Simulation summary

When orthorhombic Al2GaY (space group Cmcm, orthorhombic) is calculated with r2SCAN meta-GGA, the mean Bader charge (Y) is 1.51 e, the mean Bader charge (Ga) is -1.49 e and the mean Bader charge (Al) is -0.01 e.
When tetragonal CuPt6Sc (space group P4/mmm, tetragonal) is calculated with r2SCAN meta-GGA, the mean Bader basin volume (Sc) is 8.9 Å³, the mean Bader basin volume (Pt) is 17.0 Å³ and the mean Bader basin volume (Cu) is 10.1 Å³.
We ran r2SCAN meta-GGA on monoclinic InEuGe2O7 (space group C2, monoclinic) and found that its nearest neighbours (Ge–O) is 1.74 Å, its nearest neighbours (In–O) is 2.13 Å and its nearest neighbours (Eu–O) is 2.28 Å.
We ran r2SCAN+rVV10 on monoclinic ZnC2O4·2H2O (space group C2/c, monoclinic) and found that its mean Bader charge (Zn) is 1.43 e, its mean Bader charge (H) is 0.64 e, its mean Bader charge (C) is 1.75 e and its mean Bader charge (O) is -1.25 e.
We ran r2SCAN+rVV10 shifted to the HSE06 gap on triclinic C26H22N6 (space group P-1, triclinic) and found that its refractive index at long wavelengths is 1.91, its electronic permittivity is 3.66, its refractive index at 589 nm is 2.03, its birefringence at long wavelengths is 0.410, its birefringence at 589 nm is 0.549 and its Abbe number is 7.6.
We ran r2SCAN+rVV10 shifted to the HSE06 gap on triclinic C11H21O2P (space group P-1, triclinic) and found that its onset of direct absorption at 1 per μm is 5.34 eV, its theoretical onset above band gap is 0.02 eV, its onset of direct absorption at 10 per μm is 5.35 eV, its direct absorption at 589 nm is 0.00 per μm and its efficiency of an ideal solar cell 0.5 μm thick by direct absorption is 0.0 %.
We ran r2SCAN+rVV10 on monoclinic SnRb4O3 (space group Cc, monoclinic) and found that its mean Bader basin volume (Rb) is 27.6 Å³, its mean Bader basin volume (Sn) is 32.8 Å³ and its mean Bader basin volume (O) is 18.6 Å³.
When monoclinic V2TaCsO8 (space group P2_1/m, monoclinic) is calculated with r2SCAN meta-GGA, the electrons per atom (filled shells, O 2p) is 4.8 and the band centre from the valence band top (filled shells, O 2p) is -2.02 eV.
We ran r2SCAN meta-GGA on Y4Pd3Au (space group Pmm2) and found that its theoretical band gap is 0.00 eV.
We ran r2SCAN meta-GGA on monoclinic Sn6NiCo (space group C2/m, monoclinic) and found that its interband ε2 (0.5 eV) is 84, its interband ε2 (0.75 eV) is 91, its interband ε2 (1 eV) is 80, its interband ε2 (1.25 eV) is 47, its interband ε2 (1.5 eV) is 38 and its interband ε2 (2 eV) is 26.
We ran r2SCAN+U on UZr2F12 (space group C2/m) and found that its energy above hull is 0.0 meV/atom and its density is 5.36 g/cm³.
We ran r2SCAN+U on monoclinic FeVP2O8 (space group P2_1/m, monoclinic) and found that its elastic constant (C44) is 60.1 GPa, its elastic constant (C55) is 45.4 GPa, its elastic constant (C66) is 48.1 GPa, its elastic constant (C15) is -2.9 GPa, its elastic constant (C25) is -1.4 GPa and its elastic constant (C35) is 3.3 GPa.
When tetragonal CuIrTi2 (space group P4/mmm, tetragonal) is calculated with r2SCAN meta-GGA, the mean Bader charge (Ti) is 1.43 e, the mean Bader charge (Ir) is -2.03 e and the mean Bader charge (Cu) is -0.84 e.
We ran r2SCAN meta-GGA on monoclinic Sn2Ba3Ge4 (space group C2/m, monoclinic) and found that its resistivity times mean free path along worst axis is 486 ×10⁻¹⁶ Ω m².
When tetragonal BeBa3ON2 (space group P4/mmm, tetragonal) is calculated with r2SCAN meta-GGA, the mean Bader basin volume (Ba) is 25.8 Å³, the mean Bader basin volume (Be) is 2.8 Å³, the mean Bader basin volume (O) is 17.7 Å³ and the mean Bader basin volume (N) is 23.4 Å³.
When orthorhombic InNi3Sc3 (space group Cmcm, orthorhombic) is calculated with r2SCAN meta-GGA, the mean Bader basin volume (Sc) is 11.8 Å³, the mean Bader basin volume (Ni) is 20.3 Å³ and the mean Bader basin volume (In) is 22.6 Å³.
When rhombohedral CaGeS3O12 (space group R3c, rhombohedral) is calculated with r2SCAN meta-GGA, the electron effective mass is 0.45 m_e.
When monoclinic VMgKCl6 (space group C2/c, monoclinic) is calculated with r2SCAN+U+rVV10, the effective density of valence states at 300 K is 8.9e+20 per cm³, the distance to the next valence band of its spin is 0.00 eV and the distance to the valence top of the other spin is 1.00 eV.
We ran r2SCAN+U on tetragonal VTiO4 (space group I4_1md, tetragonal) and found that its site moments (V) is 0.82 μB.
We ran r2SCAN+rVV10 on triclinic HfAg2KCl8 (space group P-1, triclinic) and found that its states at Fermi level with spin-orbit coupling is 0.14 per eV per atom.
When triclinic Cr2InMnO6 (space group P1, triclinic) is calculated with r2SCAN+U, the electron density of states mass is 7.1 m_e, the effective density of conduction states at 300 K is 4.7e+20 per cm³, the distance to the next conduction band of its spin is 1.45 eV, the hole mass is 6.4 m_e, the hole density of states mass is 8.6 m_e and the effective density of valence states at 300 K is 6.3e+20 per cm³.
We ran r2SCAN+rVV10 on Cs2Cu2US4 (space group C2/m) and found that its band centre from the valence band top (filled shells, U 5f) is -0.98 eV, its electrons per atom (filled shells, S 3p) is 4.8 and its band centre from the valence band top (filled shells, S 3p) is -3.73 eV.
When orthorhombic CuV12Ge3 (space group Pmmm, orthorhombic) is calculated with r2SCAN meta-GGA, the field gradient Vzz (Cu) is 1.61 ×10²¹ V/m², the field gradient's asymmetry (Cu) is 0.74, the quadrupole coupling size (Cu) is 8.57 MHz and the highest NQR line (Cu) is 4.66 MHz.
We ran HSE06 hybrid DFT on tetragonal InKI2 (space group P4/mmm, tetragonal) and found that its theoretical band gap is 1.91 eV.